Calculated properties

| compound | case | method | remark | result |
|---|---|---|---|---|
| B at the Σ9 (114)[1-10] symmetric tilt grain boundary in fcc Ir | most stable site, one solute atom per 1.25 nm² | r2SCAN | - | shortest B-Ir distance from the solute 2.07 Å; Bader charge of solute B 0.41 e; V_Vor(B solute) 10.2 Å³ |
| B at the Ir(111)/TiN(111) coincidence interface with Ti-terminated TiN | most stable site, one solute atom per 1.02 nm², matched at 16:13 surface cells, rotated by 13.9°, TiN strained by 0.8% and 0.8% | r2SCAN | an idealized interface, with no sites tried inside the TiN | shortest B-Ir distance from the solute 2.00 Å; shortest B-Ti distance from the solute 2.22 Å; Bader charge of solute B -0.12 e; Hirshfeld magnetic moment of the B solute 0.00 μB; V_Vor(B solute) 10.0 Å³ |